First-principles data

the Σ29 (423)[11-2] symmetric tilt grain boundary in fluorite CoSi2 was studied in r2SCAN meta-GGA, where its shortest cobalt-cobalt distance equals 2.51 angstrom, its minimum Co–Si separation equals 2.15 angstrom and its shortest silicon-silicon distance equals 2.23 angstrom.

Co [P63/mmc] (under a constant hydrostatic pressure of 8 GPa, in tension along [2-1-10], other stresses relaxed, stress and strain counted from the hydrostatic state) was studied in DFT (PBEsol), where its smallest cobalt–cobalt separation at maximum stress between atoms that were neighbours at zero strain equals 2.4 angstrom and its length of the longest original Co–Co bond at the stress maximum equals 2.64 angstrom.